DFT results

| Formula | Method | Remark | Result |
|---|---|---|---|
| reaction Mo(CH2CHCH2)Cp(CO)2* → Mo(CH2CHCH2)(CO)2* + (Cp)* on Mo(110) | harmonic transition-state theory on optB88-vdW//rev-vdW-DF2 | the same calculation in rev-vdW-DF2 missed its lab check on barriers; it probably has a faster way to split; DFT didn't follow the whole path | log10 k_fwd (s⁻¹) at 200 °C -0.4; log10 k_fwd (s⁻¹) at 300 °C 2.1; log10 k_fwd (s⁻¹) at 400 °C 3.8; log10 of the reverse rate constant in s⁻¹ at 300 °C, per site at unit coverages -2.9; common logarithm of the reaction probability per molecule striking the surface from the gas at 300 °C 0.0 |
| surface reaction CH2CHCH2O(ads) + O(ads) → CH2CHCHO(ads) + OH(ads) on Ru(0001) | harmonic transition-state theory on rev-vdW-DF2 | this method missed its lab check on barriers | log10 of the forward reaction rate per site in s⁻¹ at unit coverages and 200 °C -2.3; log10 of the forward reaction rate per site in s⁻¹ at unit coverages and 300 °C 0.5; log10 of the forward reaction rate per site in s⁻¹ at unit coverages and 400 °C 2.5; log10 of the reverse rate constant in s⁻¹ at 300 °C, per site at unit coverages 1.8 |